- Al2SiTe in I-42d, tetragonal, (110) face, film thickness 18.9 Å: HSE06 hybrid DFT ionization potential 5.33 eV
- HfAgCuIn in F-43m, (110) surface, 13.8 Å film: DFT (PBEsol) (remark: doubtful: the cells may differ in a second way, such as a distortion that only some of them made, so their differences needn't come from the stated change) average DOS within approximately ±0.2 eV of the Fermi level 0.437 states/eV per atom
- In3GaPAs3 in P3m1, trigonal, (11-20) face, film thickness 10.5 Å: PET-OMAD-S (machine-learned potential) specific surface energy 0.51 J/m2
- TiFeCoGa in F-43m, neutral Fe-on-Co antisite, 32-atom cell, from the pure elements: vdW-DF (remark: doubtful: it includes the strain energy of another functional's geometry) formation energy E_f 0.39 eV